DFT results

- Ag3Te8Y3Zr [R-3m, no. 166]: DFT-LDA (remark: doubtful: it includes the strain energy of another functional's geometry) formation energy -0.81 eV per atom
- NTiW [P31m, no. 157]: MACE-MPA-0 (machine-learned potential) elastic constant C44 83.13 GPa, Poisson's ratio (Hill average) 0.324, longitudinal speed of sound in a polycrystal 5.491 km/s, transverse speed of sound in a polycrystal 2.803 km/s, elastic Debye temperature 406.2 K
- IrLi [P-6m2, no. 187]: AM05 resistivity times mean free path, ρλ (along c) 893.7 10⁻¹⁶ Ω m²
- Bi4O7 [P-1, no. 2], (001)-plane biaxial strain: -1%: r2SCAN meta-GGA longest distance from O to its first shell of neighbours 2.646 Å
- AlB2-type zirconium diboride [P6/mmm, no. 191]: LDA (VWN) density of states within about 0.4 eV of the Fermi level 0.106 states/eV per atom
- Al4N3P [Cm, no. 8]: PBEsol+D3(BJ) (remark: doubtful: the gap is so narrow that the bands may be inverted) mean electron effective mass 0.26 electron masses
- Ni6SnTa [P4/mmm, no. 123], (110)-plane biaxial strain: +2%: PET-OMat-S (machine-learned potential) volume 13.0 Å³ per atom
- Pt5Sn [C2/m, no. 12]: PET-OMat-S (machine-learned potential) (remark: doubtful: it relaxed to a cell whose proportions differ from the given one's by over 8%; without LO-TO splitting) highest zone-center phonon frequency 181 cm⁻¹
- CFeY2Zn [P4/mmm, no. 123]: AM05 volume 17.3 Å³ per atom
- BeZnTeSe [Pmc21]: DFT (PBEsol) mean electronic relative permittivity 7.519, long-wavelength refractive index (mean over directions) 2.742
- CuGe4Ni [R-3m, no. 166]: RPA@r2SCAN formation energy 0.08 eV per atom
- 15R-ZnS [R3m], -4.5% uniaxial strain along [1-100], other dimensions held: DFT-LDA energy relative to the unstrained cell 16.21 meV/atom, uniaxial stress, positive in tension -6.163 GPa